Computed values

crystal	symmetry	case	theory	remark	density of states within about 0.4 eV of the Fermi level [states/eV per atom]
Al₃V₃N₈	P6̄	+0.8% uniaxial deformation along [11̄00]	DFT (PBEsol)	doubtful	0.166